Simulation summary

triclinic CsIr<sub>3</sub>Te<sub>8</sub> [P-1] / r2SCAN / ρ 7.55 g/cm^3 / decomposition energy ΔE<sub>d</sub> (compound minus competing phases) 33 meV atom⁻¹ / crystal binding energy relative to isolated atoms 3.78 eV atom⁻¹
AcSeS [Pnma] / r2SCAN / ρ 6.97 g/cm^3 / decomposition energy ΔE<sub>d</sub> (compound minus competing phases) -15 meV atom⁻¹ / crystal binding energy relative to isolated atoms 5.13 eV atom⁻¹
hexagonal SnGeC<sub>6</sub> [P6<sub>3</sub>mc] / PBEsol / ρ 2.37 g/cm^3 / decomposition energy ΔE<sub>d</sub> (compound minus competing phases) 1368 meV atom⁻¹ / electronic density of states at the Fermi level N(E<sub>F</sub>) 0.14 per eV per atom
Mg3Zr4N7 [C2/m] / r²SCAN+rVV10 / ρ 5.57 g/cm^3 / decomposition energy ΔE<sub>d</sub> (compound minus competing phases) 10 meV atom⁻¹ / crystal binding energy relative to isolated atoms 6.22 eV atom⁻¹ / electronic density of states at the Fermi level N(E<sub>F</sub>) 0.15 per eV per atom
O1-cobalt dioxide / r²SCAN+U+rVV10 / ρ 5.11 g/cm^3 / decomposition energy ΔE<sub>d</sub> (compound minus competing phases) 201 meV atom⁻¹
orthorhombic Hg<sub>2</sub>GaCl<sub>5</sub> [Cmme] / r²SCAN+rVV10 / ρ 4.08 g/cm^3 / crystal binding energy relative to isolated atoms 2.36 eV atom⁻¹
cubic AlTi<sub>3</sub>N<sub>4</sub> [Pm-3m] / r2SCAN / ρ 5.07 g/cm^3 / decomposition energy ΔE<sub>d</sub> (compound minus competing phases) 169 meV atom⁻¹ / crystal binding energy relative to isolated atoms 6.30 eV atom⁻¹ / electronic density of states at the Fermi level N(E<sub>F</sub>) 0.37 per eV per atom
monoclinic Cs<sub>2</sub>CdGeSe<sub>4</sub> [C2/c] / r²SCAN+rVV10 / ρ 4.70 g/cm^3 / decomposition energy ΔE<sub>d</sub> (compound minus competing phases) -3 meV atom⁻¹ / crystal binding energy relative to isolated atoms 3.21 eV atom⁻¹
monoclinic Li<sub>3</sub>CrF<sub>6</sub> [P2<sub>1</sub>/c] / r²SCAN+U / ρ 3.28 g/cm^3 / decomposition energy ΔE<sub>d</sub> (compound minus competing phases) 41 meV atom⁻¹
Ni4Ge5Te3 [P-1] / r2SCAN / ρ 7.52 g/cm^3 / decomposition energy ΔE<sub>d</sub> (compound minus competing phases) 92 meV atom⁻¹ / crystal binding energy relative to isolated atoms 3.84 eV atom⁻¹ / electronic density of states at the Fermi level N(E<sub>F</sub>) 0.25 per eV per atom
cubic barium bromate [Pa-3] / r²SCAN+rVV10 / ρ 4.12 g/cm^3 / decomposition energy ΔE<sub>d</sub> (compound minus competing phases) 185 meV atom⁻¹ / crystal binding energy relative to isolated atoms 3.19 eV atom⁻¹
orthorhombic Hf<sub>2</sub>NbAl [Cmcm] / r2SCAN / ρ 10.26 g/cm^3 / decomposition energy ΔE<sub>d</sub> (compound minus competing phases) 25 meV atom⁻¹ / crystal binding energy relative to isolated atoms 5.93 eV atom⁻¹ / electronic density of states at the Fermi level N(E<sub>F</sub>) 0.67 per eV per atom
Sc2MgO [R-3m] / r2SCAN / ρ 3.13 g/cm^3 / decomposition energy ΔE<sub>d</sub> (compound minus competing phases) 60 meV atom⁻¹ / crystal binding energy relative to isolated atoms 4.73 eV atom⁻¹ / electronic density of states at the Fermi level N(E<sub>F</sub>) 0.63 per eV per atom
hexagonal Zr<sub>5</sub>Si<sub>3</sub>B [P6<sub>3</sub>/mcm] / r2SCAN / ρ 5.80 g/cm^3 / decomposition energy ΔE<sub>d</sub> (compound minus competing phases) 79 meV atom⁻¹ / crystal binding energy relative to isolated atoms 6.28 eV atom⁻¹ / electronic density of states at the Fermi level N(E<sub>F</sub>) 0.61 per eV per atom
trigonal MgZn<sub>7</sub>O<sub>8</sub> [P3m1] / HSE06 / ρ 5.31 g/cm^3 / decomposition energy ΔE<sub>d</sub> (compound minus competing phases) 9 meV atom⁻¹
monoclinic zirconium triselenide [P2<sub>1</sub>/m] / r²SCAN+rVV10 / ρ 5.66 g/cm^3 / decomposition energy ΔE<sub>d</sub> (compound minus competing phases) -62 meV atom⁻¹ / crystal binding energy relative to isolated atoms 4.76 eV atom⁻¹
SnWO4 [P21/m] / r²SCAN+rVV10 / ρ 5.74 g/cm^3 / crystal binding energy relative to isolated atoms 5.85 eV atom⁻¹
rhombohedral ZnSc<sub>8</sub>Hf<sub>6</sub>N<sub>15</sub> [R-3m] / r2SCAN / ρ 8.06 g/cm^3 / decomposition energy ΔE<sub>d</sub> (compound minus competing phases) 41 meV atom⁻¹ / crystal binding energy relative to isolated atoms 6.78 eV atom⁻¹ / electronic density of states at the Fermi level N(E<sub>F</sub>) 0.21 per eV per atom
trigonal InBi<sub>3</sub> [P-3m1] / r²SCAN+rVV10 / ρ 8.86 g/cm^3 / decomposition energy ΔE<sub>d</sub> (compound minus competing phases) 93 meV atom⁻¹ / crystal binding energy relative to isolated atoms 2.50 eV atom⁻¹ / electronic density of states at the Fermi level N(E<sub>F</sub>) 0.50 per eV per atom
monoclinic CaV<sub>4</sub>O<sub>11</sub> [C2/m] / r2SCAN / ρ 2.96 g/cm^3 / decomposition energy ΔE<sub>d</sub> (compound minus competing phases) 24 meV atom⁻¹ / crystal binding energy relative to isolated atoms 5.90 eV atom⁻¹
hexagonal Ni<sub>3</sub>InGaGe [P-6m2] / r2SCAN / ρ 8.14 g/cm^3 / decomposition energy ΔE<sub>d</sub> (compound minus competing phases) -16 meV atom⁻¹ / crystal binding energy relative to isolated atoms 4.17 eV atom⁻¹ / electronic density of states at the Fermi level N(E<sub>F</sub>) 0.53 per eV per atom
cubic Hg<sub>2</sub>Sn<sub>17</sub> [Fd-3m] / r²SCAN+rVV10 / ρ 5.94 g/cm^3 / decomposition energy ΔE<sub>d</sub> (compound minus competing phases) 25 meV atom⁻¹ / crystal binding energy relative to isolated atoms 3.15 eV atom⁻¹
tetragonal W<sub>5</sub>Be<sub>2</sub>Si [I4/mcm] / r2SCAN / ρ 15.23 g/cm^3 / decomposition energy ΔE<sub>d</sub> (compound minus competing phases) -16 meV atom⁻¹ / crystal binding energy relative to isolated atoms 6.71 eV atom⁻¹ / electronic density of states at the Fermi level N(E<sub>F</sub>) 0.41 per eV per atom
α-lithium nitride / r2SCAN / ρ 1.31 g/cm^3 / decomposition energy ΔE<sub>d</sub> (compound minus competing phases) -256 meV atom⁻¹; vs expt.: density 1.2954 g/cm³ (hexagonal)